First-principles data

TlCuHfS3 [Cmcm], (011) surface, ending in Cu over S, from the bulk band edges
functional: r2SCAN meta-GGA
valence band maximum below the vacuum level: 5.2 eV

tetragonal Al2 Ca1 Te4 [P4/nbm], thulium on the calcium site (Tm_Ca), at the defect's most favorable μ limit
functional: r2SCAN+rVV10 with HSE06 band edges
remark: further charges may be stable
ΔE_f(q = +1) with the Fermi energy at the VBM: -0.47 eV
ΔE_f(q = 0) with the Fermi energy at the VBM: 1.48 eV

Sr4Ir0.75Pd0.25O6 [R-3c], randomly substituted solid solution
functional: r2SCAN meta-GGA
average volume per atom: 15 Å³ per atom

rhombohedral Al1 Ga1 O3 [R32], migration of the aluminum vacancy, ion charge: 3, path: the easiest
functional: r2SCAN on a learned potential's paths
migration energy for hops restricted to the diffusing species' own sites: 1.53 eV

tetragonal O5 Si1 Sr3 [P4/ncc], (100) face, terminated by Sr over O, from the bulk band edges
functional: HSE06 hybrid DFT
EA: -1.1 eV

monoclinic As2 S2 Se1 [P2_1/c], sulfur on the selenium site (S_Se), at the defect's most favorable μ limit
functional: r2SCAN+rVV10 with HSE06 band edges
ΔE_f(q = +2) with the Fermi energy at the VBM: 0.39 eV
ΔE_f(q = 0) with the Fermi energy at the VBM: 0.05 eV

tetragonal P1 Pt3 Y1 [P4mm], (001) face, terminated by P over 2 Pt
functional: r2SCAN meta-GGA
vacuum work function: 4.9 eV

2H-MoTe2 [P63/mmc], F on Te's site
functional: HSE06 hybrid DFT
transition level ε(+1/0) measured from the VBM: 0.52 eV
transition level ε(+1/0) measured down from the CBM: 0.68 eV

HfO2 [Pca21], Ti on Hf's site next to a vacancy of Hf
functional: r2SCAN meta-GGA
remark: the host may rearrange around Ti_Hf–v_Hf(0); Ti_Hf–v_Hf can rearrange into a lower defect
metastable transition level ε(+1/0) measured from the VBM: -0.54 eV

cubic F6 Sn1 Sr1 [Fm-3m], (100) face, terminated by F over SrSnF4, from the bulk band edges
functional: r2SCAN meta-GGA
EA: 3.5 eV

Dy3CuGeSe7 [P63], Dy vacancy
functional: HSE06 hybrid DFT
remark: 4f levels left out
transition level ε(-2/-3) measured from the VBM: 0.86 eV
transition level ε(-2/-3) measured down from the CBM: 1.18 eV

tetragonal S1 Se3 Sr4 [P4/mmm], strontium self-interstitial (Sr_i), at the defect's most favorable μ limit
functional: r2SCAN+rVV10 with HSE06 band edges
remark: further charges may be stable
midgap formation energy: 1.86 eV